* Fe6PtNi in P4/mmm, +1.5% uniaxial strain along [110]: SCAN net magnetic moment μ 2.28 Bohr magnetons per atom
* ScMn2NbO6 in R3: r²SCAN net magnetic moment μ 0.00 Bohr magnetons per atom
* MgCd2CoO4 in P3m1: HSE06 (remark: not the ground state) net magnetic moment μ 0.38 Bohr magnetons per atom
* TaTiV2O8 in Cm, -3% biaxial strain in (001), no Poisson relaxation: PBEsol0 net magnetic moment μ 0.25 Bohr magnetons per atom
* LiMnAsO4 in Pnma, ε_[001] = +1%, uniaxial: r²SCAN (remark: not the ground state) net magnetic moment μ 0.71 Bohr magnetons per atom
* CaMnO3 in Pm-3m, at 7.5 GPa: PBEsol net magnetic moment μ 0.00 Bohr magnetons per atom
* CuCoPtNi in Pmmm: WC net magnetic moment μ 0.68 Bohr magnetons per atom
* VSnSe4, free-standing 2D crystal, +2% uniaxial strain along the shortest lattice vector, other dimensions fixed: PBEsol net magnetic moment μ 0.13 Bohr magnetons per atom